Calculated properties

cyclo[C(CHCH$_{3}$)CHCHCHCH](ads) on Mo(110) | RPBE//rev-vdW-DF2 (remark: the same calculation in rev-vdW-DF2 missed its lab check on binding energies) | harmonic Gibbs free energy of adsorption at 10 Pa and 200 °C: -0.44 eV | harmonic Gibbs free energy of adsorption at 10 Pa and 300 °C: -0.14 eV | harmonic Gibbs free energy of adsorption at 10 Pa and 400 °C: 0.16 eV
wz-Al$_{0.83}$Sc$_{0.17}$N with a cation-site Gd concentration of 16.7%, stress-free, one quasi-random Al32Sc8Gd8N48 cell, uniform polarization reversal through the layered hexagonal structure | r2SCAN meta-GGA (remark: the same calculation in r2SCAN+rVV10 missed its lab check; real films switch at far lower fields) | intrinsic E$_{c}$ from the steepest slope of the path (forward): 21.3 MV/cm | intrinsic coercive field from max. dE/dP along the path, backward switching: 24.1 MV/cm
InGaZnO$_{4}$ in a low-density amorphous state at 5.24 g/cm³, H atom (neighbours Zn at 1.57 Å (which has 2 O), In at 2.08 Å (4 O); nearest O at 2.75 and 2.81 Å) at an O vacancy holding one H (charge 0; as H on metal; the missing O was bonded to 1 In and 2 Zn; nearest metals Zn at 1.8 Å, In at 1.9 Å, Zn at 2.1 Å, Zn at 2.5 Å and Zn at 3.2 Å) | LAK on r2SCAN geometries (remark: a learned potential made the glass; this form is never the stable one in HSE06) | s contribution to the local spin moment in the PAW sphere: 0.001 electrons
RuO$_{4}$ on a-SiO$_{2}$ with 4.1 F per nm², coverage 0.69 per nm², intact | ωB97M-V//r2SCAN+rVV10 (remark: not checked against measurements; one small patch, and a learned potential made the glass; the surface is metastable, as it has a lower form) | adsorption energy, negative when adsorption is favourable: -0.50 eV
an isolated pair of neutral Cl and La atoms, lowest electronic state found, positive if the La end is positive | scalar-relativistic r2SCAN | μ at 0.6 Å separation: -2.30 D | μ at 0.7 Å separation: 0.35 D | μ at 0.8 Å separation: 2.04 D | μ at 0.9 Å separation: 1.88 D | μ at 1 Å separation: 3.24 D | μ at 1.1 Å separation: 4.10 D
gas-phase reaction Si(OEt)4 → SiH(OEt)3 + MeCHO | transition-state theory on ωB97M(2)//PBE0-D3(BJ) (remark: not checked against measurements) | log10 of the high-pressure-limit rate constant in s⁻¹ at 200 °C: -20.6 | log10 of the high-pressure-limit rate constant in s⁻¹ at 300 °C: -14.6 | log10 of the high-pressure-limit rate constant in s⁻¹ at 400 °C: -10.4
gas-phase dissociation GaMeF⁺ → GaF⁺ + CH3 | ωB97M-V//ωB97X-D3(BJ) (remark: not checked against measurements) | E$_{diss}$ at 0 K: 4.03 eV
clean W(110), reaction [C4H9N]H* + HfCp(NMe2)3 → [C4H9N]Hf(C5H5)(NMe2)2* + HNMe2 (HfCp(NMe2)3 = (cyclopentadienyl)tris(dimethylamido)hafnium) at a full inhibitor layer of butylamine (bound by BuNH2 → C4H10N* + ½ H2; 6.1 per nm²), 1.48 nm² cell | rev-vdW-DF2//r2SCAN+rVV10 (remark: not checked against measurements; from a constrained structure, not a true saddle) | apparent barrier (transition state vs. separated reactants): 12.23 eV | energy barrier with respect to the adsorbed state: 12.76 eV
entrance-channel complex of the gas-phase TaI$_{5}$ + Al(C$_{2}$H$_{5}$)$_{3}$ → Ta(C$_{2}$H$_{5}$)I$_{4}$ + Al(C$_{2}$H$_{5}$)$_{2}$I exchange reaction, singlet | ωB97M-V//ωB97X-D3(BJ) (remark: not checked against measurements) | enthalpy relative to the separated reactants at 298 K: -40.0 kJ mol⁻¹
reaction of adsorbed Ta(CH$_{3}$CH(CH$_{2}$)CH$_{3}$)Cl$_{4}$ with adsorbed H to give adsorbed TaCl$_{4}$ and CH$_{3}$CH(CH$_{3}$)CH$_{3}$ on Al-terminated Al$_{3}$Ta(110) | harmonic transition-state theory on r2SCAN+rVV10//rev-vdW-DF2 (remark: the same calculation in rev-vdW-DF2 missed its lab check on barriers; a lower minimum lies just before the saddle) | log10 k$_{fwd}$ (s⁻¹ per site, unit coverages) at 200 °C: 10.4 | log10 k$_{fwd}$ (s⁻¹ per site, unit coverages) at 300 °C: 10.8 | log10 k$_{fwd}$ (s⁻¹ per site, unit coverages) at 400 °C: 11.1
gaseous AlFI2⁻, doublet, anion of: fluorodiiodoaluminium | ωB97X-D3(BJ) | Hirshfeld partial charge on aluminum: 0.10 e | Hirshfeld partial charge on fluorine: -0.37 e | net charge on each I atom from Hirshfeld population analysis: -0.37 e | Hirshfeld ρ$_{s}$(Al): 0.72 | Hirshfeld ρ$_{s}$(F): 0.04 | Hirshfeld spin density on each iodine atom: 0.12
hydroxylated ($\bar{1}$11) surface of monoclinic HfO$_{2}$ with 2.3 terminal and 2.3 bridging OH groups per nm², surface O atom (bonded to 2 Hf, and to Hf of the adsorbate; 0.6 Å below the adsorbate-free surface's top heavy atom; one of 2 alike) beside the adsorbed product of the step O-H* + (O)2Hf(C5H5)(NMe2)* → (O)3Hf(C5H5)* + HNMe2 (earlier: HfCp(NMe2)3 binds at O-H and loses NMe2 as HNMe2, then the grafted group loses NMe2 as HNMe2 to another O-H), coverage 0.76 per nm² | PBEsol ΔSCF on r2SCAN+rVV10 geometries (remark: its lab check passed, but had no case like this; the product may have lower forms) | O 1s binding energy (referenced to the vacuum level of the adsorbate-free surface, calibrated to one measured line): 535.77 eV | O 1s chemical shift referenced to the substrate's own O 1s line: 0.43 eV
gas-phase reaction Nb(NEt2)5 → Nb(NEt2)4 + NEt2 | a collision-limit estimate on PBE0-D3(BJ) (remark: not checked against measurements) | log10 of an upper bound on the high-pressure rate constant in s⁻¹ at 200 °C: 3.5 | log10 of an upper bound on the high-pressure rate constant in s⁻¹ at 300 °C: 6.7 | log10 of an upper bound on the high-pressure rate constant in s⁻¹ at 400 °C: 8.9
uncovered (111) face of CoSi$_{2}$ with a terminal silicon–cobalt–silicon trilayer, C atom (bonded to 2 H, C and S) of intact adsorbed EtSH, coverage 0.91 per nm² | RPBE ΔSCF on r2SCAN+rVV10 geometries (remark: not checked against measurements) | core-level C 1s binding-energy shift (relative to C bonded to 2 H, C and S in gaseous EtSH, after adding the adsorbate-free surface's work function): -1.56 eV
amorphous In-Ga-O with In:Ga = 1:1, O atom (bonded to 2 In and 1 Ga; 3.07 Å from the defect) at an O vacancy (charge 0; the missing O was bonded to 4 In; nearest metals In at 1.7 Å, In at 2.1 Å, In at 2.5 Å, In at 2.6 Å and Ga at 3.8 Å) | LAK on r2SCAN geometries (remark: such values missed their lab check; a learned potential made the glass; includes a lasting rearrangement of the glass) | electric quadrupole coupling constant C_Q of the O-17 nucleus: 3.81 MHz
ZrO$_{2}$:Y (Pca2₁, Y on 6.25% of cation sites, 1.56% of O sites vacant for charge balance), dopants filling adjacent (010) cation planes in turn, stress-free, Zr30Y2O63 cell, uniform polarization reversal through the tetragonal structure | r2SCAN+rVV10 (remark: not checked against measurements) | ferroelectric switching barrier: 25.4 meV per formula unit | relative energy of the reversed state (initial state = 0, dopants not redistributed): 5.5 meV per formula unit